* Ge2Bi2S5 [P-3m1], sheet, 2 layers: LDA (VWN) calculated VBM–CBM gap 0.57 eV
* Mg2SiO4 [Cmc21, #36], arsenic-for-silicon substitution (AsSi), 1/6 substitution: r2SCAN+rVV10 calculated E_LUMO − E_HOMO 0.615 eV